DFT results

K4MgNi3F12 (Im-3m) | optB86b-vdW+U (remark: not the ground state; doubtful: it includes the strain energy of another functional's geometry) | energy of mixing from KNiF3 and KMgF3 in the Pm-3m structure: -2.095 meV/atom
HfOTe (11-20) (P3m1), film thickness 3.5 Å | optB88-vdW | electron affinity: 3.9 eV
β-GaAlO3 (C2/m), point defect Mg_{Ga}, 25% Mg-doped | PBE+D3 | net spin moment of the cell: 1 μB | largest spin moment on one atom: 0.114 μB
TaSiC2 (10-10) (P63mc), film thickness 5.6 Å | DFT-PBE | work function: 4.2 eV
Ni2InBi (100) (Pmn21), film thickness 4.0 Å | DFT (r2SCAN) (remark: doubtful: it includes the strain energy of another functional's geometry) | surface energy: 0.7 J/m²
MnCoSi (Pnma) | DFT (LDA) | magnetic moment: 0.9 μB per atom
ordered Hf0.5Zr0.5Se2 (P21/m), free-standing 2D crystal, 2-layer stack | PET-OMat-S+D3(BJ) (machine-learned potential) | cleavage energy: 0.5 J/m²
ordered Cd0.5Zn0.5Al2O4 (Cm), point defect V_{O}^0 (site 2 of 8), relative to the pure elements, supercell of 28 atoms | DFT-PBEsol | formation energy: 5.8 eV